First-principles data

Formula, Space group, Functional, Result
Y₂Pt₉Sn, "P4/mmm, No. 123", DFT-r2SCAN, interband imaginary permittivity ε″ at 0.5 eV 43; interband imaginary permittivity ε″ at 0.75 eV 43; interband imaginary permittivity ε″ at 1 eV 34; interband imaginary permittivity ε″ at 1.25 eV 22; interband imaginary permittivity ε″ at 1.5 eV 22; interband imaginary permittivity ε″ at 2 eV 30
AgMnPO4, P-1, r²SCAN+U shifted to the HSE06 gap, long-wavelength refractive index 1.81; high-frequency relative permittivity 3.27; refractive index at a wavelength of 589 nm 1.84; double refraction at long wavelengths 0.016; Δn at 589 nm 0.018; Abbe value 43
LuScO2, R-3m, DFT-r2SCAN, volume-specific absorption cross-section σ_abs/V of a small sphere in H₂O (400–700 nm) 37 μm²/μm³; volume-specific absorption cross-section σ_abs/V of a small sphere in H₂O (700–1350 nm) 6.5 μm²/μm³
C2H3N5O2, P212121, r²SCAN + SOC, spin splitting ΔE_VB 1 meV; SOC-induced conduction-band spin splitting 0.00 meV
HfZn₂Ge, "P4/mmm, No. 123", DFT-r2SCAN, average net Bader charge per Hf atom 1.37 e; average net Bader charge per Zn atom -0.23 e; average net Bader charge per Ge atom -0.90 e
Sc₂RuSi₂, "P4/mbm, No. 127", DFT-r2SCAN, volume per atom 16.5 Å³/atom
Sc₄Sn₃, "I-43d, No. 220", DFT-r2SCAN, modulus of elasticity in shear 42.7 GPa; tensile modulus 107 GPa; Poisson's ratio σ 0.26; mass density 5.32 g/cm3; bulk modulus 74.0 GPa; universal anisotropy index (5G_V/G_R + K_V/K_R − 6) 0.24
AgHg₄F₁₀, "C2/m, No. 12", DFT-r2SCAN, volume per atom 14.1 Å³/atom
Mg6PdIn2, P-62m, DFT-r2SCAN, width of the energy range where the principal components of Re ε differ in sign 0.00 eV; mean imaginary dielectric constant ε₂ due to interband transitions at wavelengths of 800 to 2500 nm 59
MoO₂(TeO₃), "Cc, No. 9", DFT-r2SCAN, ΔE(VB1–VB2) 0.07 eV
post-perovskite NaZnF₃, "Cmcm, No. 63", DFT-r2SCAN, elastic tensor component C11 156 GPa; elastic tensor component C12 43.3 GPa; elastic tensor component C13 35.7 GPa; elastic tensor component C22 98.0 GPa; elastic tensor component C23 55.5 GPa; elastic tensor component C33 147 GPa
Ac2NpPuN6, P21/c, DFT-r2SCAN, saturation magnetic polarisation J_s 0.075 T